At the r2SCAN+rVV10 level, the reaction As-Se + H2 → As-H + H-Se of one molecule with one As-Se bond in As2Se3 in the amorphous state (at the top of the reaction barrier for one typical 2.42 Å bond, first shell of attacked As: 3 Se, of departing Se: 2 As, starting angle at Se 91°) (remark: a learned potential made the glass; the attacked bond doesn't fully break) shows a q_Bader(attacked As) of 0.64 e, a Bader charge of the leaving selenium of -0.18 e, a Bader effective charge of the attacking H atom from the molecule of -0.26 e and a QTAIM charge of the transferred H atom of 0.10 e.